DFT results

Calculations on Pt_Co in UCo in I213 (substituted fraction x = 1/16) with r²SCAN yield an energy of substitution of -0.58 eV.
Calculations on Ni_Rh in RhSi2 in C2/m (substituted fraction x = 1/12) with HSE06 yield an energy of substitution of 0.78 eV.
With PBEsol, we obtain for Ga_Co in Mg2FeCo3 in R-3m (substituted fraction x = 1/12) an energy of substitution of -0.78 eV.
Calculations on In substituting for Sb in Ca2Pd3Sb in P63/mmc (1 in 6) with PBEsol yield an energy of substitution of 0.64 eV.
With r²SCAN, we obtain for P_Te (site 2 of 4) in ordered Cd0.625Hg0.375Se0.25Te0.75 in Pmm2 (substituted fraction x = 1/12) an energy of substitution of 1.45 eV.
Calculations on P_C (site 6 of 6) in GeSiC3 in Cm (substituted fraction x = 1/18) with PBEsol yield an energy of substitution of -0.66 eV.
Calculations on Zr_Ti in TiMo2Al8 in Cm (substituted fraction x = 1/5) with PBEsol yield an energy of substitution of 0.09 eV.
Calculations on H_O (5-fold site) in Sr3SiO5 in P4/ncc (substituted fraction x = 1/20) with SCAN+rVV10 (remark: doubtful: it includes the strain energy of another functional's geometry) yield an energy of substitution of 6.68 eV.
With HSE06, we obtain for Sr_In in AgInSe2 in R-3m (substituted fraction x = 1/7) (remark: doubtful: it includes the strain energy of another functional's geometry) an energy of substitution of -2.38 eV.
With HSE06, we obtain for Pb_Ag in AgCuGa4 in P4/mmm (substituted fraction x = 1/4) (remark: doubtful: it includes the strain energy of another functional's geometry) an energy of substitution of 0.61 eV.
With PET-OMat-S (machine-learned potential), we obtain for Cu_Cd in Ag2CdSiS4 in Pmn21 (substituted fraction x = 1/4) an energy of substitution of 1.05 eV.
Calculations on Bi_Pt (site 2 of 2) in ZrTa2Pt2Se10 in P3m1 (substituted fraction x = 1/6) with MACE-MPA-0 (machine-learned potential) (remark: doubtful: it includes the strain energy of another functional's geometry) yield an energy of substitution of 0.89 eV.